DFT results

When Ag substituting for Mg in Mg2Ti3AlS8 in R-3m (1 in 4) is calculated with DFT (r2SCAN), the lattice constant a is 7.251 Å, the lattice constant c is 18.11 Å, the average distance from the dopant site to its 4 nearest neighbors is 2.449 Å and the change in cell volume per atom is -0.233 %.
When rhombohedral ScTi15Ni8 in R-3m is calculated with DFT (r2SCAN), the lattice constant a is 8.068 Å and the lattice constant c is 19.22 Å.
When a Lu_Pd center in delafossite PdCoO2 (1-in-7 replacement) is calculated with DFT (r2SCAN), the lattice constant a is 2.840 Å, the lattice constant c is 18.01 Å, the average distance from the dopant site to its 2 nearest neighbors is 2.113 Å and the change in cell volume per atom is 2.499 %.
When a Nb_Ti center in 1T-titanium(IV) sulfide (1-in-9 replacement) is calculated with r2SCAN+D3(BJ), the lattice constant a is 3.398 Å, the lattice constant c is 5.719 Å, the average distance from the dopant site to its 6 nearest neighbors is 2.450 Å and the change in cell volume per atom is 0.048 %.
We ran DFT (r2SCAN) on orthorhombic TaNbSi in Fmmm and found that its lattice constant a is 5.072 Å, its unit cell dimension b is 8.738 Å, its lattice constant c is 8.747 Å, its mass per unit volume is 10.35 g/cm³, its ⟨dNN⟩ is 2.604 Å and its shortest interatomic distance is 2.536 Å.
We ran DFT (r2SCAN) on tetragonal ScCo4Sn2Ge4 in I-42m and found that its lattice constant a is 6.486 Å, its lattice constant c is 8.308 Å, its mass per unit volume is 7.685 g/cm³, its ⟨dNN⟩ is 2.376 Å and its shortest interatomic distance is 2.274 Å.
We ran DFT (r2SCAN) on a Cd_Cu center in chalcopyrite copper gallium telluride in I-42d (1-in-10 replacement) and found that its lattice constant a is 6.080 Å, its lattice constant c is 12.14 Å, its average distance from the dopant site to its 4 nearest neighbors is 2.809 Å and its change in cell volume per atom is 2.662 %.
We ran DFT (r2SCAN) on Zr4CN3 in P-1 and found that its lattice constant a is 3.266 Å, its unit cell dimension b is 7.299 Å and its lattice constant c is 8.642 Å.
We ran DFT (r2SCAN) on a Sn_Ti center (site 1 of 3) in rhombohedral Hf4Ti3CN6 in R3m (x_Sn = 8.33%) and found that its lattice constant a is 3.164 Å, its lattice constant c is 53.34 Å, its average distance from the dopant site to its 6 nearest neighbors is 2.200 Å and its change in cell volume per atom is 1.205 %.
When rhombohedral Hf3NbN4 in R-3m is calculated with DFT (r2SCAN), the lattice constant a is 3.180 Å and the lattice constant c is 31.21 Å.
We ran DFT (r2SCAN) on a Zn_Ni center in rhombohedral Mg4NiCu2 in R-3m (1-in-4 replacement) and found that its lattice constant a is 4.389 Å, its lattice constant c is 21.15 Å, its average distance from the dopant site to its 14 nearest neighbors is 2.868 Å and its change in cell volume per atom is 1.413 %.
When monoclinic ordered MgZr0.5Ti0.5N2 in P2/m is calculated with DFT (r2SCAN), the lattice constant a is 5.369 Å, the unit cell dimension b is 3.120 Å and the lattice constant c is 5.392 Å.
We ran DFT (r2SCAN) on Ga substituting for Cd (site 2 of 4) in Cd4GeSe6 in Cc (1 in 16) and found that its lattice constant a is 13.01 Å, its unit cell dimension b is 7.471 Å, its lattice constant c is 13.01 Å, its average distance from the dopant site to its 4 nearest neighbors is 2.580 Å and its change in cell volume per atom is -0.469 %.
We ran DFT-PBEsol on tetragonal Ir2CoPt in P4mm and found that its lattice constant a is 2.691 Å, its lattice constant c is 7.420 Å, its mass per unit volume is 19.73 g/cm³, its ⟨dNN⟩ is 2.609 Å and its shortest interatomic distance is 2.571 Å.
When monoclinic NaOH in P21/m is calculated with DFT (r2SCAN), the lattice constant a is 3.375 Å, the unit cell dimension b is 3.366 Å and the lattice constant c is 5.653 Å.
We ran DFT (r2SCAN) on tetragonal Mg4Ag5Sn in P4/mmm and found that its lattice constant a is 3.430 Å, its lattice constant c is 15.95 Å, its mass per unit volume is 6.685 g/cm³, its ⟨dNN⟩ is 2.883 Å and its shortest interatomic distance is 2.858 Å.
We ran rVV10 on Sb substituting for Nb (site 2 of 3) in Nb3WSeTe7 in Cm (1 in 9) and found that its lattice constant a is 6.412 Å, its unit cell dimension b is 3.705 Å, its lattice constant c is 27.89 Å, its average distance from the dopant site to its 6 nearest neighbors is 3.053 Å and its change in cell volume per atom is 2.385 %.
We ran DFT-PBEsol on rhombohedral Ru5Co2 in R-3m and found that its lattice constant a is 2.635 Å, its lattice constant c is 44.30 Å, its mass per unit volume is 11.66 g/cm³, its ⟨dNN⟩ is 2.561 Å and its shortest interatomic distance is 2.429 Å.
When a Hg_Al center in cubic PdAl2 in Fm-3m (1-in-32 replacement) is calculated with DFT (r2SCAN), the lattice constant a is 5.918 Å, the average distance from the dopant site to its 4 nearest neighbors is 2.706 Å and the change in cell volume per atom is 0.820 %.
We ran DFT (r2SCAN) on monoclinic SrAu3Ge in C2/m and found that its lattice constant a is 8.877 Å, its unit cell dimension b is 8.877 Å and its lattice constant c is 5.606 Å.
When vanadium at the niobium position in orthorhombic NbPd2 in Immm (1-in-9 replacement) is calculated with DFT (r2SCAN), the lattice constant a is 2.813 Å, the unit cell dimension b is 3.917 Å, the lattice constant c is 8.394 Å, the average distance from the dopant site to its 12 nearest neighbors is 2.767 Å and the change in cell volume per atom is -1.002 %.
We ran DFT (r2SCAN) on triclinic ordered Ga0.625Al0.375As in P1 and found that its lattice constant a is 4.001 Å, its unit cell dimension b is 6.924 Å and its lattice constant c is 13.77 Å.
We ran DFT (r2SCAN) on a Ga_Si center in orthorhombic copper zinc silicon sulfide (1-in-4 replacement) and found that its lattice constant a is 7.323 Å, its unit cell dimension b is 6.442 Å, its lattice constant c is 6.139 Å, its average distance from the dopant site to its 4 nearest neighbors is 2.271 Å and its change in cell volume per atom is 1.045 %.
When Fe substituting for Cu in CoPtPdCu in P4mm (1 in 8) is calculated with DFT (r2SCAN), the lattice constant a is 2.724 Å, the lattice constant c is 7.193 Å, the average distance from the dopant site to its 12 nearest neighbors is 2.670 Å and the change in cell volume per atom is 0.390 %.
We ran DFT-PBEsol on BaSn2F5I in Pmma and found that its lattice constant a is 9.239 Å, its unit cell dimension b is 4.216 Å and its lattice constant c is 9.095 Å.
When a Mo_Cr center in cubic CrRh3 in Pm-3m (1-in-8 replacement) is calculated with DFT (r2SCAN), the lattice constant a is 3.791 Å, the average distance from the dopant site to its 12 nearest neighbors is 2.683 Å and the change in cell volume per atom is 0.428 %.
We ran DFT (r2SCAN) on P substituting for S (5-fold site) in SnGe3S2Te2 in Pm (1 in 8) and found that its lattice constant a is 6.150 Å, its unit cell dimension b is 4.011 Å, its lattice constant c is 8.794 Å, its average distance from the dopant site to its 5 nearest neighbors is 2.659 Å and its change in cell volume per atom is -1.740 %.
When Ge2Si5C in Amm2 is calculated with DFT (r2SCAN), the lattice constant a is 3.683 Å, the unit cell dimension b is 7.484 Å and the lattice constant c is 10.55 Å.
When monoclinic Ba6Ga2O in P21/c is calculated with DFT (r2SCAN), the lattice constant a is 7.764 Å, the unit cell dimension b is 8.216 Å and the lattice constant c is 13.47 Å.
We ran DFT (r2SCAN) on hexagonal Ru2B3 in P63/mmc and found that its lattice constant a is 2.909 Å and its lattice constant c is 12.76 Å. Measurements on it find a = 2.905, c = 12.81 Å (hexagonal).
When monoclinic NaGeSbTe3 in Cm is calculated with DFT-PBEsol, the lattice constant a is 7.389 Å, the unit cell dimension b is 4.256 Å, the lattice constant c is 11.09 Å, the mass per unit volume is 5.714 g/cm³, the ⟨dNN⟩ is 3.016 Å and the average distance d_avg from Sb to the 6 nearest atoms is 3.048 Å. In experiments on Ge0.5Na0.5Sb0.5Te1.5 (alloy, cubic, Fm-3m), the density is 5.64 g/cm³ (calculated from lattice parameters; quenched, metastable).
We ran DFT-PBEsol on Si substituting for Al (9-fold site) in CoAgAl3 in P3m1 (1 in 27) and found that its lattice constant a is 4.126 Å, its lattice constant c is 5.106 Å, its average distance from the dopant site to its 9 nearest neighbors is 2.565 Å and its change in cell volume per atom is -0.394 %.